Calculated properties

Formula, Symmetry, System, Theory, Result, experiment
ErClF2, "P42/mnm, No. 136", -, r2SCAN, density 4.83 g/cc; energy relative to competing phases 59 meV atom⁻¹, -
"20 µm of 2H-GaN, doped to 4e15 cm⁻³", -, -, "PBE electron-phonon scattering with PBE bands corrected to HSE06, in an energy-diffusion equation", electron drift velocity vn at electrical breakdown 1.11 10⁷ cm/s, -
"Si: silicon with 1 As and 1 B added, and 1 Si removed, in charge state +1, structure cd6ed4", -, -, r2SCAN, energy relative to the initial configuration -0.02 eV, -
RbBaH3, "P4/nmm, No. 129", -, r2SCAN, enthalpy of formation -0.46 eV/atom, -
Cs2Cd3Te4, "Ibam, No. 72", -, r2SCAN, density 5.21 g/cc; energy relative to competing phases -26 meV atom⁻¹; atomisation energy per atom 2.41 eV/atom, Cs2Cd3Te4 (phase not stated): density = 5.54 g/cm³
Tl2Zn3S4, "P-4m2, No. 115", -, DD-RSH-CAM with spin-orbit coupling, calculated band gap 1.57 eV, -
2-nm TiN containing Mg-doped Σ5(210) grain boundaries, -, -, PBE with saddles, log10 of the time-to-failure (TTF) in h 5.13; dissolution energy of Cu 0.913 eV; migration barrier of copper 1.04 eV; EGB 1.54 J m-2, -
NaGe2N3, "Cm, No. 8", -, r2SCAN, calculated band gap 2.75 eV, -
tetragonal PbTiO3, "P4mm, No. 99", (100) surface plane, r2SCAN+rVV10, ionization potential (semilocal DFT) 5.39 eV; electron affinity χ from a semilocal functional 3.33 eV, PbTiO3 (P4mm): ionisation energy = 6.9 eV (valence band maximum relative to vacuum)
TlBiO2, P21/m, -, r2SCAN+rVV10, calculated band gap 2.17 eV, -
Cs2LiRhI6, "P-3m1, No. 164", -, r2SCAN+rVV10, magnetic moment 0.00 μ_B/atom, -
GdZrSb, "I4/mmm, No. 139", -, r2SCAN+rVV10, enthalpy of formation -0.95 eV/atom, -